DFT results

Formula; System; Functional; Remark; Segregation energy relative to a substitutional site in bulk Mo (negative = favorable segregation) [eV]
Ni at the Σ19 (116)[1-10] symmetric tilt grain boundary in bcc Mo; substituting for Mo 1.9 Å from the boundary plane, one solute atom per 0.61 nm²; r2SCAN; this method missed its lab check; -1.41